Simulation summary

At the r2SCAN level, CuTaO3F in P-1 (at 600 K) shows an intragranular κ_lat along the a axis (grain size 100 nm) of 3.9 W/(m·K), an intragranular κ_lat along the b axis (grain size 100 nm) of 2.4 W/(m·K) and an intragranular κ_lat along the c axis (grain size 100 nm) of 3.3 W/(m·K). At the r2SCAN level, BiGa3(BO3)4 in R32 (remark: signs depend on the cell's orientation) shows a piezoelectric constant e11 of 0.41 C/m² and a piezoelectric constant e14 of -0.23 C/m². According to r2SCAN+U, tetragonal spinel MnV₂O₄ in I4₁/a has an E_f of -2.4 eV/atom. According to r2SCAN with spin–orbit coupling, In₂TeSe₂ in I4₁md has an intrinsic electrical conductivity divided by the relaxation time at 900 K of 0.00017 ×10¹⁸ per Ω m s. At the r2SCAN+U level, bismuth iron indium oxide (BiFe₂InO₆) in R3 shows a F_vib(50 K) of 58 meV/atom, a F_vib(100 K) of 56 meV/atom, a F_vib(200 K) of 46 meV/atom, a F_vib(298 K) of 28 meV/atom, a F_vib(600 K) of -66 meV/atom and a F_vib(1000 K) of -247 meV/atom. At the HSE06 with spin–orbit coupling level, defect chalcopyrite HgGa2Se4 in I-4 shows a Seebeck tensor component Saa at 900 K without doping of -756 uV/K and an intrinsic c-axis thermopower at 900 K of -640 uV/K. At the r2SCAN level, zinc beryllium selenide (ZnBeSe₂) in I4̄2d (remark: without LO-TO splitting) shows a highest-frequency Γ mode without LO–TO splitting of 512 cm⁻¹. At the r2SCAN level, Cd3ZnTe4 in I-42m shows a large-polaron binding energy for holes of 14 meV and an electron Fröhlich polaron binding energy of 6 meV.